First-principles data

[r²SCAN on HSE06 geometries] monoclinic ZrO2 in P21/c, Sc on Zr's site, charge +1, spin 1, about C1 symmetry, nucleus: O with 2 Zr at 2.04 to 2.08 Å and 1 Sc at 2.17 Å, 2.57 Å from the atom with the most spin (remark: a lower, rearranged state exists; in a test radical the isotropic part was over 25% off the all-electron value): ¹⁷O Fermi contact term = -10.6 MHz, anisotropic part b of the ¹⁷O hyperfine interaction (A∥ = a_iso + 2b) = -9.64 MHz
[PBEsol on HSE06 geometries] alpha-quartz SiO2 in P3221, Al on Si's site next to interstitial Na, charge -1, spin 1/2, about C1 symmetry, nucleus: Al with 4 O at 1.71 to 1.78 Å, part of the defect, 3.24 Å from the atom with the most spin (remark: this charge is never the stable one): ²⁷Al nuclear quadrupole coupling constant (NQCC) = 6.50 MHz, Voronoi spin population of the atom = 0.002 electrons
[HSE06 hybrid DFT] cubic diindium trioxide, Zn_In-Mg_In, lowest-energy configuration for each charge state (remark: the pair may not be bound; its two charges lie on unlike sites or axes; not checked against measurements): Fermi level above E_V at which the stable charge state changes between 0 and -2, for a hydrostatic volume change of -1.5% = 1.733 eV, Fermi level above E_V at which the stable charge state changes between 0 and -2, for a hydrostatic volume change of +1.5% = 1.712 eV, defect level (0/-2) above E_v with -2% biaxial strain in the (001) plane, in the energetically preferred orientation = 1.783 eV, defect level (0/-2) above E_v with +2% biaxial strain in the (001) plane, in the energetically preferred orientation = 1.717 eV, Fermi level above E_V at which the stable charge state changes between 0 and -2, for the lowest-energy defect orientation at -1% strain under uniaxial stress along [110] = 1.745 eV, Fermi level above E_V at which the stable charge state changes between 0 and -2, for the lowest-energy defect orientation at +1% strain under uniaxial stress along [110] = 1.724 eV
[ωB97X-D3(BJ)] the product complex of the gas-phase reaction Ru(C2H5)Cp(CO)2 + Si(OH)3(Si(OH)3) → Ru(Si(OH)3)Cp(CO)2 + Si(OH)3(CH2CH3), singlet; second reactant: a molecular model of an oxygen vacancy, which is an Si-Si bond; surface modeled: silica: distance between the Ru and C atoms whose bond is broken in the reaction = 6.72 Å, Ru-C Mayer bond order (bond broken by the reaction) = 0.00, internuclear distance R(Si-Si) of the bond that undergoes scission = 4.10 Å, Mayer BO for the Si-Si bond that undergoes cleavage = 0.00, d(Ru–Si) for the bond formed by the reaction = 2.33 Å, Mayer bond index of the Ru-Si bond that the reaction creates = 0.88
[LAK on r²SCAN geometries] amorphous 3:1:1 indium-gallium-zinc oxide, In atom (bonded to 6 O at 2.08 to 2.50 Å), quenched sample no. 6, free of defects (remark: such values missed their lab check, which had only other elements; a learned potential made the glass): quadrupole coupling constant C_Q of ¹¹⁵In = -182 MHz
[r²SCAN+rVV10//rev-vdW-DF2] cleavage of SiH2I2* into SiHI2* + H* on a tetragonal MoSi2(112) slab terminated by Si and pre-covered by 4.0 PF3 per nm², in-plane cell area 1.24 nm² (remark: the same calculation in rev-vdW-DF2 missed its lab check on clean surfaces' barriers; the layer has a lower arrangement that the search missed; the surface itself rearranges; the layer rearranges into a lower form than its reference; the search may have missed a lower arrangement of the layer; only an estimate, as no saddle converged): TS energy vs. gas-phase reactant = 0.44 eV
[r²SCAN+rVV10 on rev-vdW-DF2 geometries] clean rhodium (111) surface, ordered monolayer of the phosphonic acid C4H11O3P (R-PO(OH)2 → RPO3* + H2, R = butyl), coverage 4.02 molecules nm⁻², 1 per surface cell (remark: this kind of calculation missed its lab check; such changes were mostly too negative): work function shift ΔΦ on coating = -0.86 eV
[PBEsol on HSE06 geometries] cubic yttrium sesquioxide in #206, Al_Y-Al_Y, charge -1, spin 1/2, on the Y site with 6 O at a mean 2.28 Å and the Y site with 6 O at a mean 2.28 Å, about C1 symmetry, nucleus: Y with 6 O at 2.21 to 2.41 Å, with the most spin: Voronoi spin population of the atom = 0.177 electrons
[r2SCAN meta-GGA] a-GaZnO (Ga:Zn = 1:1), O atom (bonded to 3 Ga and 1 Zn; to 2 Ga and 1 Zn without the defect; 3.54 Å from the defect) at an O vacancy holding one H (charge -1; as H on metal; the missing O was bonded to 1 Ga and 3 Zn; nearest metals Zn at 1.7 Å, Zn at 1.9 Å, Ga at 2.2 Å, Zn at 2.6 Å and Ga at 3.2 Å) (remark: not checked against measurements; a learned potential made the glass; metals trap two of the electrons; without the cell's charged background, about 0.2 eV higher per unit of positive charge; with the core hole its sign may differ): O 1s binding energy shift in the initial-state approximation, relative to the O mean in the pristine film = -0.83 eV, initial-state chemical shift of the O 1s XPS binding energy from the same atom's defect-free value = 0.01 eV
[r²SCAN on HSE06 geometries] monoclinic hafnium(IV) oxide, Lu_Hf-Al_Hf, charge -1, spin 1/2, about C1 symmetry, nucleus: O with 3 Hf at 2.04 to 2.13 Å, 4.92 Å from the atom with the most spin (remark: this charge is never the stable one; the sign means little, as η is near 1): ¹⁷O NQCC = -0.48 MHz
[TASK] O vacancy with added N near the amorphous Al2O3/amorphous InGaZnO4 interface, z = 1.4 Å into amorphous Al2O3, with z = 0 at interface 2 (remark: one site in one model; the glass itself may hold the carrier; the passivant doesn't stay bonded at the defect; includes a wider rearrangement of the stack; an unsure charge correction; the same calculation in HSE06 missed its lab check): +5/+4 trap level above the valence band edge of amorphous InGaZnO4 = 0.43 eV, +4/0 trap level above the valence band edge of amorphous InGaZnO4 = 0.70 eV
[rev-vdW-DF2 on r²SCAN+rVV10 geometries] single N2 molecule on free-standing graphene with a 6-atom ring vacancy, bound by physisorption (remark: the molecule can also react with the sheet): largest counter-aligned local moment, magnitude within its PAW sphere = 0.52 Bohr magnetons, largest magnitude among the atomic moments, PAW sphere = 0.52 Bohr magnetons